PBEsol run on RbIrPoO6 [P312], neutral Cu interstitial, 27-atom cell, from the pure elements finished: defect formation energy = 1.75 eV
PET-OMat-S (machine-learned potential) run on BaPd3Ga2 [P6/mmm], neutral Ga vacancy, 36-atom cell, from the pure elements finished: defect formation energy = 1.43 eV
r2SCAN run on Co2AgZn9 [P4/mmm], neutral cobalt-on-zinc antisite (site 1 of 4), 48-atom cell, from the pure elements finished: defect formation energy = -0.23 eV
PBEsol run on CsGaH4 [Pnma], neutral gallium vacancy, 48-atom cell, from the pure elements finished: defect formation energy = 1.53 eV
SevenNet-0 (machine-learned potential) run on Hf3Zr2S9Se [P3m1], neutral Se interstitial, 45-atom cell, from the pure elements (remark: doubtful: it includes the strain energy of another functional's geometry) finished: defect formation energy = 1.47 eV
LDA run on CrAg8 [I4/mmm], neutral silver vacancy (next to 11 Ag and 1 Cr), 27-atom cell, Cr-rich (remark: doubtful: it includes the strain energy of another functional's geometry) finished: defect formation energy = 1.45 eV
OFR2 run on In3GaAl4N8 [P3m1], neutral nitrogen vacancy (site 7 of 8), 48-atom cell, from the pure elements (remark: doubtful: it includes the strain energy of another functional's geometry) finished: defect formation energy = 1.85 eV
AM05 run on Cs2Mn3Te4 [Ibam], neutral cesium vacancy, 36-atom cell, from the pure elements (remark: not the ground state; doubtful: it includes the strain energy of another functional's geometry) finished: defect formation energy = 2.53 eV
r2SCAN+SOC run on YSc7N8 [Fm-3m], neutral scandium vacancy (site 2 of 2), 32-atom cell, from the pure elements finished: defect formation energy = 10.66 eV
PBEsol run on CaMgIn [P31m], neutral calcium-on-magnesium antisite, 27-atom cell, from the pure elements finished: defect formation energy = 0.16 eV
r2SCAN run on Ca2Cu4ZnGe3 [P-4m2], neutral copper vacancy (site 2 of 3), 30-atom cell, from the pure elements (remark: doubtful: it includes the strain energy of another functional's geometry) finished: defect formation energy = 0.94 eV
TPSS run on TiAl2 [Pmmn], neutral titanium vacancy, 24-atom cell, Al-rich (remark: doubtful: it includes the strain energy of another functional's geometry) finished: defect formation energy = 1.84 eV
HSE06 run on Zr5Ge3O [P63/mcm], neutral Zr vacancy (8-fold site), 36-atom cell, from the pure elements (remark: doubtful: it includes the strain energy of another functional's geometry) finished: defect formation energy = 2.77 eV
LDA run on GaAl3PAs3 [P3m1], neutral gallium vacancy, 32-atom cell, from the pure elements (remark: doubtful: it includes the strain energy of another functional's geometry) finished: defect formation energy = 3.61 eV
MACE-MPA-0 (machine-learned potential) run on CaYPd6 [P-6m2], neutral palladium vacancy (site 1 of 2), 24-atom cell, from the pure elements finished: defect formation energy = 1.14 eV
PBEsol+D3(BJ) run on In2S5 [Cc], neutral sulfur vacancy (site 3 of 5), 28-atom cell, In-rich (remark: doubtful: it includes the strain energy of another functional's geometry) finished: defect formation energy = 0.32 eV
SOGGA run on Zr7C3N4 [Cm], neutral C vacancy (site 1 of 3), 42-atom cell, from the pure elements (remark: doubtful: it includes the strain energy of another functional's geometry) finished: defect formation energy = 1.28 eV
rMS-RPBEl run on Sc3Ir3Ge2Si [P31m], neutral Sc-on-Ir antisite, 27-atom cell, from the pure elements (remark: doubtful: it includes the strain energy of another functional's geometry) finished: defect formation energy = 1.28 eV
r2SCAN run on BaLaAgS3 [C2/m], neutral lanthanum-on-silver antisite, 36-atom cell, from the pure elements finished: defect formation energy = -2.12 eV
SOGGA run on TaPt9Cu2 [P4/mmm], neutral tantalum-on-copper antisite, 24-atom cell, from the pure elements (remark: doubtful: it includes the strain energy of another functional's geometry) finished: defect formation energy = -3.16 eV
HSE06 run on bismuth vanadium tetraoxide [Pnna], neutral oxygen vacancy (3-fold site), 48-atom cell, from the pure elements finished: defect formation energy = 3.58 eV
PBEsol run on SrBe2PAs [I4mm], neutral arsenic vacancy, 25-atom cell, from the pure elements finished: defect formation energy = 2.64 eV
HSE06 run on Y2Co2Ga [P4/mbm], neutral cobalt interstitial, 30-atom cell, from the pure elements (remark: doubtful: it includes the strain energy of another functional's geometry) finished: defect formation energy = 1.26 eV
HSE06 run on Rh2Pt7 [P-31m], neutral Pt vacancy (next to 10 Pt and 2 Rh), 27-atom cell, Rh-rich (remark: doubtful: it includes the strain energy of another functional's geometry) finished: defect formation energy = 0.65 eV
PBEsol run on GaAl5Sb6 [R3], neutral gallium-on-aluminum antisite (site 2 of 3), 48-atom cell, from the pure elements finished: defect formation energy = 0.03 eV
PET-MAD-S 1.6 (machine-learned potential) run on Sc2ZrZn [P4/mmm], neutral zinc vacancy, 32-atom cell, from the pure elements finished: defect formation energy = 1.51 eV
PET-OMat-S (machine-learned potential) run on Sb2STe2, neutral S vacancy (3-fold site) in a sheet, 40-atom cell, from the pure elements finished: defect formation energy = 1.11 eV
PET-OMat-S (machine-learned potential) run on YNbSn [P4/nmm], neutral Y interstitial, 24-atom cell, from the pure elements finished: defect formation energy = 3.78 eV
PBEsol run on Rb2CaCl2I2 [I4/mmm], neutral chlorine vacancy, 35-atom cell, from the pure elements finished: defect formation energy = 4.44 eV
r2SCAN run on Al3P2As [P3m1], neutral As vacancy, 24-atom cell, from the pure elements (remark: doubtful) finished: defect formation energy = 4.41 eV
HSE06 run on CeNi2P2 [I4/mmm], neutral nickel-on-phosphorus antisite, 25-atom cell, from the pure elements (remark: doubtful: it includes the strain energy of another functional's geometry) finished: defect formation energy = 1.76 eV
PBEsol run on glaserite-type Rb3NaRu2O8, neutral rubidium vacancy (6-fold site), 42-atom cell, from the pure elements finished: defect formation energy = 3.03 eV